CCSD(T)//ωB97X-D3(BJ) gives the gas-phase addition WOCl4 + HI → W(OH)Cl4I (remark: not checked against measurements; its basis overbinds saddles with such heavy atoms, so the barrier is probably too low) a ΔH‡ (298 K, singlet path, vs. separated reactants) of 95.1 kJ/mol.
PW6B95-D3(BJ)//ωB97X-D3(BJ) predicts that the formation of Rh(C₂H₅)ClI(CO) from RhCl(CO) and CH₃CH₂I by gas-phase oxidative addition (remark: the same calculation in ωB97M-V missed its lab check on activation energies; backside and radical paths weren't searched) has a ΔH‡ (298 K, triplet path, vs. separated reactants) of 29.3 kJ/mol.